First-principles data

compound	space group	system	functional	remark	defect formation enthalpy ΔHf [eV]
In₄SbP₃	P4̄3m	neutral V_In defect, 32-atom host supercell, chemical potentials taken from the elemental phases	DFT (r2SCAN)	-	3.2
ReSTe	I-4m2	neutral S vacancy, 24-atom cell, from the pure elements	PET-OMat-S (machine-learned potential)	-	3.2
Al₂PAs	R3m	neutral Al_As defect, +1.2% biaxial strain in the (0001) plane (cubic {111}), 28-atom supercell, referenced to the pure elements	DFT-LDA	doubtful: it includes the strain energy of another functional's geometry	3.9
ScBiO2S	P-6m2	neutral Sc vacancy, 30-atom cell, from the pure elements	LAK	doubtful: it includes the strain energy of another functional's geometry	10.6
L12 Pd₃Au	Pm3̄m	neutral V_Pd defect, supercell size: 32 atoms, chemical potential limit: Au-rich	DFT (PBE)	doubtful	1.0
GeSi₁₃	R3m	neutral V_Si defect (site 6 of 13), supercell size: 42 atoms, chemical potential limit: Si-rich	DFT (PBEsol)	doubtful	3.3
CoPt2NiAl4	Amm2	neutral Co vacancy, under +1.5% of biaxial strain in the (001) plane (on the ordered crystal's own axes), 32-atom cell, from the pure elements	DFT (r2SCAN)	doubtful: it includes the strain energy of another functional's geometry	-0.3
quaternary Heusler MnCoNiSn	-	neutral Ni_Mn defect, 32-atom host supercell, chemical potentials taken from the elemental phases	DFT (PBE)	-	0.3
Al3PAs2	I-4m2	neutral As-on-Al antisite (next to 4 As), 30-atom cell, from the pure elements	DFT (PBE)	-	2.3
Zn₅S₃Se₂	Cm	neutral Se_S defect (site 2 of 3), 30-atom host supercell, chemical potentials taken from the elemental phases	PET-OMat-S (machine-learned potential)	-	0.2
corundum-type In₂S₃	-	neutral Cuᵢ defect, supercell size: 30 atoms, chemical potential limit: In-rich	PET-MAD-S 1.6 (machine-learned potential)	-	0.7
MoSSe	P-3m1	neutral Se-on-Mo antisite, 24-atom cell, from the pure elements	PET-OMat-S+D3(BJ) (machine-learned potential)	-	5.1
α-GeTe	R3m	neutral V_Te defect, supercell size: 32 atoms, chemical potential limit: Te-rich	DFT (r2SCAN)	doubtful: it includes the strain energy of another functional's geometry	2.9
Si4CGe3	Amm2	neutral Ge vacancy (site 2 of 2), 32-atom cell, from the pure elements	PET-MAD-S 1.6 (machine-learned potential)	-	1.4
wurtzite SiC	-	neutral V_C defect, supercell size: 36 atoms, chemical potential limit: Si-rich	PBE+D3(BJ)	doubtful: it includes the strain energy of another functional's geometry	4.5
Ge₃C	P3m1	neutral V_Ge defect (next to 1 C), supercell size: 36 atoms, chemical potential limit: Ge-rich	DFT-LDA	-	-0.6
Na₅AgF₆	P2/m	neutral V_F defect (site 3 of 4), 24-atom host supercell, chemical potentials taken from the elemental phases	SevenNet-0 (machine-learned potential)	-	4.4
half-Heusler ScNiSb	F4̄3m	neutral V_Ni defect, 24-atom host supercell, chemical potentials taken from the elemental phases	SevenNet-l3i5 (machine-learned potential)	-	1.2
Zr3Ti2C5	C2/m	neutral C vacancy (site 1 of 3), 30-atom cell, from the pure elements	PET-MAD-S 1.6 (machine-learned potential)	-	0.7
MgCdZnO₃	P3m1	neutral V_O defect (next to 3 Mg and 1 Zn), 36-atom host supercell, chemical potentials taken from the elemental phases	r2SCAN+D3(BJ)	doubtful: it includes the strain energy of another functional's geometry	5.7
Zn₄GeSiO₈	I4̄	neutral V_Zn defect, 28-atom host supercell, chemical potentials taken from the elemental phases	vdW-DF2	doubtful: it includes the strain energy of another functional's geometry	6.4
tetragonal CsAuBr₃	-	neutral V_Cs defect, 30-atom host supercell, chemical potentials taken from the elemental phases	MACE-MPA-0 (machine-learned potential)	-	3.9
MgZn2O3	I-4m2	neutral Mg-on-Zn antisite, under -2.4% of biaxial strain in the (001) plane, 30-atom cell, from the pure elements	DFT (r2SCAN)	-	-2.4
Ga₂AlAs₃	Cm	neutral Liᵢ defect, -1% biaxial (001) strain, 30-atom supercell, elemental reference states	PET-OMat-S (machine-learned potential)	-	-0.2
Sn₂S₃Se	P3m1	neutral V_Se defect, +1% biaxial (0001) strain, 24-atom supercell, elemental reference states	PBE+D3(BJ)	-	1.5
Ti₅V₃Si₈	Cmmm	neutral v_Ti defect (site 1 of 3), 32-atom host supercell, chemical potentials taken from the elemental phases	DFT (PBEsol)	-	1.7
PbCd₂SeTe₂	Cm	neutral V_Te defect (site 4 of 4), 36-atom host supercell, chemical potentials taken from the elemental phases	DFT (r2SCAN)	-	2.4
MoSeTe	-	neutral Se_Mo defect in a sheet, 36-atom host supercell, chemical potentials taken from the elemental phases	MACE-MPA-0 (machine-learned potential)	-	3.2
BeCdZn2S4	P3m1	neutral S interstitial, 32-atom cell, from the pure elements	vdW-DF-C09	doubtful: it includes the strain energy of another functional's geometry	1.1
Hf₃Si₃N₈	R3	neutral V_Hf defect, 28-atom host supercell, chemical potentials taken from the elemental phases	PET-OMat-S (machine-learned potential)	-	10.9
Ba₂TiNbO₆	P4/mmm	neutral Ti_Ba defect, 30-atom host supercell, chemical potentials taken from the elemental phases	DFT (PBEsol)	-	4.0
MoN	P6₃/mmc	neutral V_Mo defect (site 1 of 2), supercell size: 32 atoms, chemical potential limit: N-rich	RPBE	doubtful: it includes the strain energy of another functional's geometry	-0.1